Computed values

Crystal, Case, Method, Remark, Result
CF2 on As-dimer-terminated GaAs(100)-(2×2) with an H coverage of one per dimer, molecularly adsorbed at 0.78 per nm², r²SCAN+rVV10, "at best metastable, as a reacted form is lower in r2SCAN+rVV10; a bond of the surface opens", distortion energy of the surface on adsorption 1.53 eV; E(adsorbate in adsorbed geometry) − E(relaxed free adsorbate) 0.27 eV; interaction energy of the deformed adsorbate and surface -3.20 eV; nonlocal dispersion contribution to the adsorption energy -0.19 eV; zero-point energy change upon adsorption (ΔZPE) 0.08 eV; highest harmonic wavenumber of the adsorbate 1000 1/cm
"HNMe2 adsorbed on Cu(100), with half a layer of Cl in fourfold hollows (c(2×2))", molecularly adsorbed at 0.99 per nm², r²SCAN+rVV10, -, distortion energy of the surface on adsorption 0.00 eV; E(adsorbate in adsorbed geometry) − E(relaxed free adsorbate) 0.00 eV; interaction energy of the deformed adsorbate and surface -0.32 eV; nonlocal dispersion contribution to the adsorption energy -0.21 eV
CoCp2 adsorbed on bare rutile TiO2(110), "coverage 0.87 per nm², intact", r²SCAN+rVV10, "the gap nearly closes, so it's sensitive to the cell and method", distortion energy of the surface on adsorption 0.21 eV; E(adsorbate in adsorbed geometry) − E(relaxed free adsorbate) 0.18 eV; interaction energy of the deformed adsorbate and surface -1.79 eV; nonlocal dispersion contribution to the adsorption energy -0.52 eV
PH3 adsorbed on unpassivated 4H-SiC(11-20), molecularly adsorbed at 0.93 per nm², r²SCAN+rVV10, "at best metastable, as a reacted form is lower in r2SCAN+rVV10", distortion energy of the surface on adsorption 0.19 eV; E(adsorbate in adsorbed geometry) − E(relaxed free adsorbate) 0.16 eV; interaction energy of the deformed adsorbate and surface -1.75 eV; nonlocal dispersion contribution to the adsorption energy -0.20 eV; zero-point energy change upon adsorption (ΔZPE) 0.10 eV; highest harmonic wavenumber of the adsorbate 2533 1/cm